{"compound": "CCO* → C2* + O* on W(110)", "method": "harmonic transition-state theory on optB88-vdW//rev-vdW-DF2", "remark": "the same calculation in rev-vdW-DF2 missed its lab check on barriers", "log10 of the forward rate coefficient in s⁻¹ at 200 °C": 6.7, "log10 of the forward rate coefficient in s⁻¹ at 300 °C": 7.8, "log10 of the forward rate coefficient in s⁻¹ at 400 °C": 8.5, "log₁₀(k_−1/s⁻¹), reverse step, per site with θ = 1 for each reacting adsorbate, T = 300 °C": -12.1}
{"compound": "CH3N(CH2)CH3* → CH3N(CH)CH3* + H* on Ru(0001)", "method": "harmonic transition-state theory on optB88-vdW//rev-vdW-DF2", "remark": "the same calculation in rev-vdW-DF2 missed its lab check on barriers", "log10 of the forward rate coefficient in s⁻¹ at 200 °C": 10.0, "log10 of the forward rate coefficient in s⁻¹ at 300 °C": 10.6, "log10 of the forward rate coefficient in s⁻¹ at 400 °C": 11.0, "log₁₀(k_−1/s⁻¹), reverse step, per site with θ = 1 for each reacting adsorbate, T = 300 °C": 7.7}
{"compound": "dissociation step *Mo(CH3)Cl3 → *MoCl3 + *CH3 on the (111) facet of Mo", "method": "harmonic transition-state theory on optB88-vdW//rev-vdW-DF2", "remark": "the same calculation in rev-vdW-DF2 missed its lab check on barriers; only an estimate, as no saddle converged; further bonds break past the saddle", "log10 of the forward rate coefficient in s⁻¹ at 200 °C": 13.0, "log10 of the forward rate coefficient in s⁻¹ at 300 °C": 13.1, "log10 of the forward rate coefficient in s⁻¹ at 400 °C": 13.1, "log₁₀(k_−1/s⁻¹), reverse step, per site with θ = 1 for each reacting adsorbate, T = 300 °C": 7.0}
{"compound": "elementary step C2H4* → CH2CH* + H* on C-covered Ir(111) with 3.9 preadsorbed C atoms per nm²", "system": "surface cell area 1.03 nm²", "method": "harmonic transition-state theory on optB88-vdW//rev-vdW-DF2", "remark": "the same calculation in rev-vdW-DF2 missed its lab check on clean surfaces' barriers; the search may have missed a lower arrangement of the layer", "log10 of the forward rate coefficient in s⁻¹ at 200 °C": 7.8, "log10 of the forward rate coefficient in s⁻¹ at 300 °C": 8.7, "log10 of the forward rate coefficient in s⁻¹ at 400 °C": 9.3}